Computed values

Formula & Theory & Result \\
\hline
orthorhombic ZrGe₂(010)/rock-salt MgO(100) junction & r2SCAN+rVV10 & shortest film–substrate distance 2.24 angstrom; interfacial dipole shift 1.60 eV \\
α-Ta(100)/hexagonal GaN(101̄0) junction & r2SCAN+rVV10 & shortest film–substrate distance 2.11 angstrom; interfacial dipole shift -0.108 eV \\
fcc Cu(100)/cubic ZnS(100) junction & r2SCAN+rVV10 & shortest film–substrate distance 2.20 angstrom; interfacial dipole shift -2.07 eV \\
antiperovskite Ti₃InN(100)/chalcopyrite MgGeP₂(001) junction & r2SCAN+rVV10 & shortest film–substrate distance 2.34 angstrom \\